Computed values

crystal, case, method, remark, "CTL (+2/+1) referenced to the valence band edge, cell volume changed hydrostatically by -1.5% [eV]", "CTL (+2/+1) referenced to the valence band edge, cell volume changed hydrostatically by +1.5% [eV]", "thermodynamic transition level +2/+1 above the valence band edge for -2% biaxial strain on (001), in the most stable defect orientation [eV]", "thermodynamic transition level +2/+1 above the valence band edge for +2% biaxial strain on (001), in the most stable defect orientation [eV]", "Fermi level above E_V at which the stable charge state changes between +2 and +1, for the lowest-energy defect orientation at -1% strain under uniaxial stress along [110] [eV]", "Fermi level above E_V at which the stable charge state changes between +2 and +1, for the lowest-energy defect orientation at +1% strain under uniaxial stress along [110] [eV]"
germanium-I, "As on a lattice site adjacent to As on a lattice site (As_Ge–As_Ge), most favourable atomic arrangement for each defect charge", HSE06, the pair may not be bound, 0.257, 0.237, 0.146, 0.039, 0.153, 0.165